DFT results

AlWMo (I4mm) was studied in PBEsol, where its bulk modulus B equals 215 GPa.
SbNbO4 (P2_1/c) was studied in HSE06@PBE, where its theoretical minimum direct band gap equals 3.455 eV. As measured, SbNbO4 (Pna21) has a band gap of 3.12 eV (powder).
Ti2VSnSe8 (P-3m1) was studied in LDA (VWN), where its density of states within about 0.4 eV of the Fermi energy equals 0.450 states/eV per atom, its spin polarisation of the electronic states near the Fermi level equals 26.15 % and its maximum site-projected spin moment equals 1.051 μ_B.
Hf2CN (R-3m) was studied in LDA, where its density of states within about 0.4 eV of the Fermi energy equals 0.222 states/eV per atom.
TiNbAlC (P-3m1) (+2.4% uniaxial strain along [1-100]) was studied in PBE (remark: doubtful: the k-mesh, or the interpolation on it, may be too coarse), where its density of states within about 0.2 eV of the Fermi energy equals 0.326 states/eV per atom.
BeMnSeS (Pmm2) was studied in LDA (remark: not the ground state), where its total magnetic moment per atom equals 1.2 μ_B/atom.
Within PBEsol, Ta2O5 (tantalum(V) oxide) (Pmmn) is found to have an ε(0) of 102. Experimentally, Ta2O5 (amorphous) has a static permittivity of 25.
Within r²SCAN, HfV2H4 (I4_1/a) (-1.5% (001) biaxial strain) is found to have a density of states within about 0.4 eV of the Fermi energy of 0.428 states/eV per atom, an E(ε) − E(0) of 2.919 meV per atom and a half-trace of the in-plane stress tensor (compression negative) of -3.637 GPa.
Within LDA, FeSe (P63/mmc) is found to have a density of states within about 0.2 eV of the Fermi energy of 1.108 states/eV per atom, a ⟨vF⟩ of 2.666 10⁵ m/s, a spin polarisation of the electronic states near the Fermi level of -27.40 % and a maximum site-projected spin moment of 1.558 μ_B.
ScInO3 (R32) (+1% uniaxial strain along [1-100]) was studied in PBEsol, where its E(ε) − E(0) equals 0.725 meV per atom and its uniaxial tensile stress (negative in compression) equals 1.915 GPa.
Within PBE, TiSi (titanium monosilicide) (Cmmm) ((001) in-plane biaxial strain of +4.5%, no out-of-plane cell relaxation) is found to have a lowest zone-centre optic mode frequency (negative when imaginary) of 86.31 1/cm.
Within PBEsol, PtSn2Nb2S10 (Cm) (remark: doubtful: it includes the strain energy of another functional's geometry) is found to have a formation energy of -0.8 eV/atom.